First-principles data

bare amorphous InGaZnO4, etch step *In + *OH + HBr(g) → *In-Br + H2O(g) (HBr turning OH into H2O, with its Br going to In; once the site has reacted with 1 HBr), 1.16 nm² cell | r2SCAN+rVV10 (remark: one patch of a glass that a learned potential made; other bonds change too; the reference surface relaxed to a lower form) | zero-point vibrational energy correction to the overall reaction energy, separated reactants to separated products 0.04 eV
F-terminated Si(111) (one F per surface Si atom), etch step (*Si)SiF3 + H2O(g) → *SiH + SiF3(OH)(g) (H2O breaking the last Si-Si back bond; once the site has reacted with 2 F2), 1.15 nm² surface cell | r2SCAN+rVV10 (remark: an adsorbed atom starts beneath the surface; may include the relief of strain in an etched pit; other bonds change too) | zero-point contribution to ΔE_rxn from separated reactants to separated products -0.01 eV
otherwise H-covered Si(001)-2×1, reaction BCl3(g) → BCl2* + Cl* (dissociative adsorption; BCl2 goes to the Ge atom and Cl to the Si atom) at neighbouring atoms of two dimers in one row (bare Si and bare Ge), 2.36 nm² cell | r2SCAN+rVV10 | difference in zero-point energy between the product and the separated reactants (product minus reactants) 0.03 eV
hydroxylated α-cristobalite SiO2(101) with 4.9 single silanols per nm², reaction O-SiMe2(NMe2)* + OH → O-SiMe(NMe2)(OH)* + Me (ligand's substitution by a radical; following O-H* + SiMe2(NMe2)2 → O-SiMe2(NMe2)* + HNMe2; the grafted Si is bonded to one O of the surface), 1.63 nm² surface cell | r2SCAN+rVV10 | zero-point vibrational energy (ZPVE) correction to the reaction energy between separated reactants and separated products -0.01 eV
bare (-111) surface of monoclinic HfO2, etch step HBr(g) → Br (on 1 Hf) + H (on 1 O) (HBr splitting its H-Br bond, starting over Hf and O), 1.31 nm² surface cell | r2SCAN+rVV10 | reaction ZPE change, ΔZPE_rxn (product minus separated reactants) 0.15 eV
stepped 4H-SiC(000-1) surface with bilayer steps, H-terminated except at the reaction site, reaction SiH2(g) → SiH2* (addition to dangling bonds; one Si atom bonds to the bare site) at a bare Si atom at a step's edge, neighbouring Si atom carrying H, lateral cell area 2.62 nm² | r2SCAN+rVV10 (remark: a structure isn't fully relaxed) | difference in zero-point energy between the product and the separated reactants (product minus reactants) 0.12 eV
Co(0001) with 7.1 Cl per nm² on its terrace, etch step *CoCl + *Cl → CoCl2(g) (the Co is an adatom, and takes Cl from the terrace), 0.84 nm² cell | r2SCAN+rVV10 (remark: the open-shell product is less sure) | ZPVE correction to the reaction energy to the isolated products -0.03 eV
Si3N4 in non-crystalline form, reaction Si-N + HCl → Si-Cl + H-N of one molecule with one Si-N bond, for one 1.74 Å Si–N bond chosen for its low-energy transition state, attacked Si coordinated by 4 N, leaving N by 3 Si, Si–N–Si angles 91° and 124° to that bond | r2SCAN+rVV10 (remark: a learned potential made the glass; the molecule falls apart with no barrier; the attacked bond doesn't fully break) | reaction-energy zero-point correction ΔZPE (free gas and pristine glass as reference) 0.19 eV
(110)-oriented In0.5Ga0.5As with a clean surface, etch step *InF2 + HF(g) → *InF2-F + H (on 1 As) (HF splitting its H-F bond; once the site has reacted with 2 HF), 1.46 nm² surface cell | r2SCAN+rVV10 (remark: the alloy is an ordered stand-in) | reaction ZPE change, ΔZPE_rxn (product minus separated reactants) 0.00 eV
Ru(0001) whose terrace holds 6.0 Cl atoms per nm², etch step *RuO3 + *Cl → RuO3Cl(g) (the Ru is an adatom, and takes Cl from the terrace), 1.01 nm² surface cell | r2SCAN+rVV10 (remark: the open-shell product is less sure) | ZPVE correction to the reaction energy to the isolated products -0.04 eV
MgSiO3 in non-crystalline form, reaction Si-O + HF → Si-F + H-O of one molecule with one Si-O bond, at one 1.59 Å bond of the attacked SiO4 unit, selected for low transition-state energy, the leaving O bound to 1 Si and 2 Mg at 90° and 135° from the bond | r2SCAN+rVV10 (remark: a learned potential made the glass; other bonds change too; the attacked bond doesn't fully break; counted from a lower form of the glass) | reaction-energy zero-point correction ΔZPE (free gas and pristine glass as reference) 0.13 eV
hydrogenated amorphous silicon nitride (SiN:H) with 20% H (modelled as Si44N62H26), reaction Si-N + HBr → Si-Br + H-N of one molecule with one Si-N bond, at one 1.79 Å bond picked for a low product and as typical, with the attacked Si bonded to 1 H and 3 N, and the leaving N to 1 H and 2 Si at angles of 109° and 136° to the bond | r2SCAN+rVV10 (remark: the glass is a bond-switching model; the molecule falls apart with no barrier; includes a lasting rearrangement of the glass) | reaction-energy zero-point correction ΔZPE (free gas and pristine glass as reference) 0.19 eV
fluorinated α-Al2O3 (0001) surface with an F coverage of 15.3 nm⁻², ligand transfer F* + Si(CH3)4 → CH3* + SiF(CH3)3, which hands CH3 to a top Al atom (originally bonded to 3 O and 3 F), 1.37 nm² surface cell | r2SCAN+rVV10 (remark: a surface atom is also pulled from its site; the product has a lower form) | zero-point vibrational energy correction to the overall reaction energy, separated reactants to separated products -0.04 eV
hydroxylated wurtzite ZnO(0001) with 5.6 bridging OH/nm², reaction O-H* + ZrCl4 → O-ZrCl3* + HCl (first ligand exchange), 1.08 nm² surface cell | r2SCAN+rVV10 (remark: the polar slab has an unscreened field) | zero-point vibrational energy (ZPVE) correction to the reaction energy between separated reactants and separated products -0.08 eV
Ge(100)-(2×1), with one Cl on each dimer atom, etch step (*Ge)2GeCl2 + H(g) → (*Ge)GeHCl2 + *Ge• (H• breaking the Ge-Ge back bond; once the site has reacted with 1 Cl2), 1.28 nm² cell | r2SCAN+rVV10 (remark: includes the strain of a crowded layer; its electronic state is in doubt) | reaction ZPE change, ΔZPE_rxn (product minus separated reactants) 0.20 eV
Y2O3 in non-crystalline form, reaction Y-O + H2O → Y-OH + H-O of one molecule with one Y-O bond, for one 2.32 Å Y–O bond chosen for its low-energy transition state, attacked Y coordinated by 6 O, leaving O by 3 Y, Y–O–Y angles 96° and 131° to that bond | r2SCAN+rVV10 (remark: a learned potential made the glass; other bonds change too; the molecule falls apart with no barrier) | reaction-energy zero-point correction ΔZPE (free gas and pristine glass as reference) 0.10 eV